Crystal, Case, Theory, Q_Bader of C (ground state) [e], "QTAIM charge of C in the presence of the core hole, including the hole's charge [e]", Adsorbate's uptake of Bader electrons in response to core ionisation (overstates the charge transfer)
α-cristobalite SiO2(101) with 4.9 single silanols per nm², "C atom (in a molecule with no bond to the surface; bonded to H and 2 C) of intact adsorbed hexafluoroacetylacetone (enol), coverage 0.61 per nm²", r2SCAN on r2SCAN+rVV10 geometries, 0.13, -1.20, 0.06